When Co3Pd in I4/mmm is calculated with TM, the density of states within about 0.2 eV of the Fermi level is 0.900 states/eV per atom, the mean Fermi velocity is 3.332 10⁵ m/s, the spin polarisation near the Fermi level is -69.46 % and the largest spin moment on one atom is 1.876 μB.